PBEsol gives Ba2SeTe (Pmmn) a bulk modulus B of 36 GPa.